DFT results

Crystal, Symmetry, Theory, Energy by which the lowest direct gap exceeds the band gap with the DD-r2SCANH functional [eV]
tetragonal lead tetrafluorostannate, -, DD-r2SCANH with spin-orbit coupling, 0.21
KBrF2, P4/mmm, DD-r2SCANH with spin-orbit coupling, 0.06